{"formula": "LaYPd4Sn2", "sg": "R-3m", "xc": "r²SCAN", "absorption of a small sphere in water (400 to 700 nm) [μm²/μm³]": 23, "absorption of a small sphere in water (700 to 1350 nm) [μm²/μm³]": 8.7}
{"formula": "Ag6BaSe4", "sg": "P-6m2, no. 187", "xc": "r²SCAN", "absorption of a small sphere in water (400 to 700 nm) [μm²/μm³]": 7.9, "absorption of a small sphere in water (700 to 1350 nm) [μm²/μm³]": 3.6}
{"formula": "CaZnGa", "sg": "P63/mmc", "xc": "r²SCAN", "absorption of a small sphere in water (400 to 700 nm) [μm²/μm³]": 29, "absorption of a small sphere in water (700 to 1350 nm) [μm²/μm³]": 4.4}
{"formula": "TaTi2", "sg": "P6/mmm, no. 191", "xc": "r²SCAN", "absorption of a small sphere in water (400 to 700 nm) [μm²/μm³]": 13, "absorption of a small sphere in water (700 to 1350 nm) [μm²/μm³]": 4.7}